Simulation summary

Crystal; Case; Functional; Remark; Result
hydroxylated m-ZrO₂(1̄11) slab carrying 4.5 bridging OH per nm²; "reaction O-H* + HfCl4 → O-HfCl3* + HCl at a full inhibitor layer of acetic acid (bound by AcOH + OH* → C2H3O2* + H2O; 4.5 per nm²), less one molecule per cell,, A = 1.33 nm², P = 10 Pa"; transition-state theory on rev-vdW-DF2//r²SCAN+rVV10; "not checked against measurements; with estimated vibrations"; "log₁₀ of the net reaction rate per surface site (s⁻¹) at 150 °C, side reactions ignored 3.9; log₁₀ of the net reaction rate per surface site (s⁻¹) at 250 °C, side reactions ignored 4.1; log₁₀ of the net reaction rate per surface site (s⁻¹) at 350 °C, side reactions ignored 4.1"
methylated amorphous SiO₂ with 2.8 Si-CH₃/nm² and 1.4 OH/nm² (model of SiOCH); "reaction O-[C3H9Si]* + Ir(MeCp)(chd) → O-Ir(chd)* + [C3H9Si]MeCp (Ir(MeCp)(chd) = (1,3-cyclohexadiene)(methylcyclopentadienyl)iridium) at a full inhibitor layer of (dimethylamino)trimethylsilane (bound by SiMe3(NMe2) + H* → SiC3H9* + C2H7N; 0.7 per nm²), A = 1.45 nm², P = 10 Pa"; transition-state theory on r²SCAN+rVV10; "not checked against measurements; a higher saddle may lie on the way; one patch of a glass that a learned potential made; the slab may have a lower form; with estimated vibrations"; "log₁₀ of the net reaction rate per surface site (s⁻¹) at 150 °C, side reactions ignored -34.1; log₁₀ of the net reaction rate per surface site (s⁻¹) at 250 °C, side reactions ignored -27.8; log₁₀ of the net reaction rate per surface site (s⁻¹) at 350 °C, side reactions ignored -23.5"
amorphous HfO2 with 6.7 OH per nm²; "reaction [C2H4S2]H* + HfCl4 → [C2H4S2]HfCl3* + HCl at a full inhibitor layer of 1,2-ethanedithiol (bound by ethanedithiol + OH* → C2H5S2* + H2O; 3.3 per nm²), less one molecule per cell,, 1.19 nm² cell, gas at 10 Pa"; transition-state theory on r²SCAN+rVV10; "not checked against measurements; one patch of a glass that a learned potential made; with estimated vibrations"; "log₁₀ of the net reaction rate per surface site (s⁻¹) at 150 °C, side reactions ignored -1.0; log₁₀ of the net reaction rate per surface site (s⁻¹) at 250 °C, side reactions ignored 0.8; log₁₀ of the net reaction rate per surface site (s⁻¹) at 350 °C, side reactions ignored 0.7"
bare (0001) face of ruthenium; "reaction [C4H9Si]H* + Hf(NMe2)4 → [C4H9Si]Hf(NMe2)3* + HNMe2 (Hf(NMe2)4 = tetrakis(dimethylamido)hafnium) at a full inhibitor layer of butylsilane (bound by SiH3(nBu) → SiC4H10* + H2; 6.3 per nm²), A = 1.57 nm², P = 10 Pa"; transition-state theory on rev-vdW-DF2//r²SCAN+rVV10; "not checked against measurements; from a constrained structure, not a true saddle; the final products' energy is unknown; the reference layer relaxed to a lower form; with estimated vibrations"; "log₁₀ of the net reaction rate per surface site (s⁻¹) at 150 °C, side reactions ignored -136.9; log₁₀ of the net reaction rate per surface site (s⁻¹) at 250 °C, side reactions ignored -112.0; log₁₀ of the net reaction rate per surface site (s⁻¹) at 350 °C, side reactions ignored -95.1"
bare cubic TaN(100), distorted; reaction Ru(EtCp)(NC4H4) → Ru(NC4H4)* + EtCp* (Ru(EtCp)(NC4H4) = (ethylcyclopentadienyl)(pyrrolyl)ruthenium), 1.54 nm² cell, gas at 10 Pa; transition-state theory on optB88-vdW//r²SCAN+rVV10; "r2SCAN+rVV10 missed its lab check on sticking probabilities; a higher saddle may lie on the way; a structure isn't fully relaxed; crowded by its periodic images; its electronic state is in doubt; the adsorbed molecule has a nearly broken bond; the ideal slab's distortion is peculiar to this cell; the product can fall back, so it assumes a further step that takes 1 s; with estimated vibrations"; "log₁₀ of the net reaction rate per surface site (s⁻¹) at 150 °C, side reactions ignored -6.0; log₁₀ of the net reaction rate per surface site (s⁻¹) at 250 °C, side reactions ignored -4.9; log₁₀ of the net reaction rate per surface site (s⁻¹) at 350 °C, side reactions ignored -4.1; log₁₀ of the net reaction rate per surface site (s⁻¹) at 450 °C, side reactions ignored -3.5"
bare Cu(111); "reaction Si(OH)(OtBu)3 → C12H27O4Si* + H* (by C-H scission; Si(OH)(OtBu)3 = tris(tert-butoxy)(hydroxy)silane), 1.48 nm² cell, gas at 10 Pa"; transition-state theory on rev-vdW-DF2//r²SCAN+rVV10; "this method missed its lab check on sticking probabilities; assumes that the H is carried off; with estimated vibrations"; "log₁₀ of the net reaction rate per surface site (s⁻¹) at 150 °C, side reactions ignored -7.2; log₁₀ of the net reaction rate per surface site (s⁻¹) at 250 °C, side reactions ignored -6.1; log₁₀ of the net reaction rate per surface site (s⁻¹) at 350 °C, side reactions ignored -5.4; log₁₀ of the net reaction rate per surface site (s⁻¹) at 450 °C, side reactions ignored -4.8"
bare TiN(100); "reaction [C12H28NSi]* + Ru(EtCp)2 → EtCp* + [C12H28NSi]Ru(EtCp)* (Ru(EtCp)2 = bis(ethylcyclopentadienyl)ruthenium) at a full inhibitor layer of (dimethylamino)dimethyl(octyl)silane (bound by SiMe2(nOct)(NMe2) → SiC12H28N* + ½ H2; 1.1 per nm²), less one molecule per cell,, 1.78 nm² cell, gas at 10 Pa"; transition-state theory on r²SCAN+rVV10; "not checked against measurements; from a constrained structure, not a true saddle; its electronic state is in doubt; the final products' energy is unknown; with estimated vibrations"; "log₁₀ of the net reaction rate per surface site (s⁻¹) at 150 °C, side reactions ignored -49.8; log₁₀ of the net reaction rate per surface site (s⁻¹) at 250 °C, side reactions ignored -40.3; log₁₀ of the net reaction rate per surface site (s⁻¹) at 350 °C, side reactions ignored -33.9"
bare (110) face of molybdenum; "reaction AlCl3 → AlCl2* + Cl* at a full inhibitor layer of butanethiol (bound by BuSH → C4H9S* + ½ H2; 5.9 per nm²), less one molecule per cell,, A = 1.54 nm², P = 10 Pa"; transition-state theory on rev-vdW-DF2//r²SCAN+rVV10; "not checked against measurements; from a constrained structure, not a true saddle; the top may be a constrained point on the way into the layer; with estimated vibrations"; "log₁₀ of the net reaction rate per surface site (s⁻¹) at 150 °C, side reactions ignored -3.9; log₁₀ of the net reaction rate per surface site (s⁻¹) at 250 °C, side reactions ignored -3.2; log₁₀ of the net reaction rate per surface site (s⁻¹) at 350 °C, side reactions ignored -2.7"
bare (110) face of tungsten; "reaction AlMe2(OiPr) → AlC4H10O* + CH3* (AlMe2(OiPr) = isopropoxodimethylaluminium) at a full inhibitor layer of butanethiol (bound by BuSH → C4H9S* + ½ H2; 6.1 per nm²), A = 1.48 nm², P = 10 Pa"; transition-state theory on r²SCAN+rVV10; "not checked against measurements; from a constrained structure, not a true saddle; the final products' energy is unknown; the inhibitors move aside, over an unknown barrier; the top may be a constrained point on the way into the layer; with estimated vibrations"; "log₁₀ of the net reaction rate per surface site (s⁻¹) at 150 °C, side reactions ignored -37.3; log₁₀ of the net reaction rate per surface site (s⁻¹) at 250 °C, side reactions ignored -30.7; log₁₀ of the net reaction rate per surface site (s⁻¹) at 350 °C, side reactions ignored -26.2"
bare (0001) face of cobalt; "reaction [C3H9O3Si]* + MoCl5 → Cl* + [C3H9O3Si]MoCl4* at a full inhibitor layer of trimethoxy(propyl)silane (bound by Si(nPr)(OMe)3 → SiC6H15O3* + ½ H2; 1.4 per nm²), less one molecule per cell,, A = 1.47 nm², P = 10 Pa"; transition-state theory on r²SCAN+rVV10; "not checked against measurements; a higher saddle may lie on the way; an upper limit; its electronic state is in doubt; other bonds change too; with estimated vibrations"; "log₁₀ of the net reaction rate per surface site (s⁻¹) at 250 °C, side reactions ignored 4.1; log₁₀ of the net reaction rate per surface site (s⁻¹) at 400 °C, side reactions ignored 4.1; log₁₀ of the net reaction rate per surface site (s⁻¹) at 550 °C, side reactions ignored 4.0"